## Cr3S4-type Co3Se4(001), 5.4 Å thick film
GGA-PBE results
E_surf: 0.69 J/m²

## B2 RuTi(110) [Pm-3m], 13.1 Å thick film
revPBE results
computed band gap E_g: 0.00 eV
lab value: bulk RuTi (B2, Pm-3m): band gap = 0 eV (a metal, no gap)

## AuAgIn(11-20) [R3m], 4.7 Å thick film
DFT-LDA results
remark: doubtful: the k-mesh, or the interpolation on it, may be too coarse
electronic density of states near the Fermi level (within about 0.2 eV): 0.504 states/eV per atom

## Al3AsSb2 [P3m1], selenium substitutional on antimony (site 3 of 4), 1 of 12 replaced
HSE results
computed widest band gap in the vicinity of the Fermi level: 1.110 eV
computed occupied-unoccupied gap: 0.000 eV